{"compound": "CuAl", "space_group": "R-3m, no. 166", "method": "SCAN", "remark": "doubtful: it includes the strain energy of another functional's geometry", "total energy with respect to the Cmcm structure [meV/atom]": 96.17}
{"compound": "PuPt", "space_group": "Pm-3m, no. 221", "method": "LDA", "remark": "doubtful: it includes the strain energy of another functional's geometry", "total energy with respect to the Cmcm structure [meV/atom]": 45.74}
{"compound": "V3C", "space_group": "Pmmn, no. 59", "method": "mBEEF", "remark": "doubtful: it includes the strain energy of another functional's geometry", "total energy with respect to the Cmcm structure [meV/atom]": 47.86}
{"compound": "LaRuC2", "space_group": "Amm2, no. 38", "method": "r²SCAN+rVV10", "remark": "doubtful: it includes the strain energy of another functional's geometry", "total energy with respect to the Cmcm structure [meV/atom]": 26.98}
{"compound": "LaBi2", "space_group": "Pnma, no. 62", "method": "SG4", "remark": "doubtful: it includes the strain energy of another functional's geometry", "total energy with respect to the Cmcm structure [meV/atom]": 14.38}
{"compound": "O", "space_group": "Cmcm, no. 63", "system": "P-1 starting geometry", "method": "RPA@r²SCAN", "remark": "doubtful: it includes the strain energy of another functional's geometry", "total energy with respect to the Cmcm structure [meV/atom]": -0.12}
{"compound": "Hf2FeSi", "space_group": "I-4m2, no. 119", "method": "TM", "remark": "doubtful: it includes the strain energy of another functional's geometry", "total energy with respect to the Cmcm structure [meV/atom]": 47.92}
{"compound": "CuO2", "space_group": "P42/mnm, no. 136", "method": "LDA+U", "remark": "doubtful: it includes the strain energy of another functional's geometry", "total energy with respect to the Cmcm structure [meV/atom]": -21.21}
{"compound": "VC", "space_group": "P63/mmc, no. 194", "system": "starting prototype: NiAs", "method": "HSE06", "remark": "doubtful: it includes the strain energy of another functional's geometry", "total energy with respect to the Cmcm structure [meV/atom]": -257.3}
{"compound": "LaZn2In", "space_group": "Fm-3m, no. 225", "method": "r²SCAN", "total energy with respect to the Cmcm structure [meV/atom]": 98.85}
{"compound": "InTe2", "space_group": "Pa-3, no. 205", "method": "MS-B86bl", "remark": "doubtful: it includes the strain energy of another functional's geometry", "total energy with respect to the Cmcm structure [meV/atom]": 67.48}
{"compound": "IrSn", "space_group": "Cmcm, no. 63", "method": "RPA@r²SCAN", "total energy with respect to the Cmcm structure [meV/atom]": -2.10}
{"compound": "CeNi", "space_group": "Pm-3m, no. 221", "method": "RPA@r²SCAN", "remark": "doubtful: it includes the strain energy of another functional's geometry", "total energy with respect to the Cmcm structure [meV/atom]": 109.3}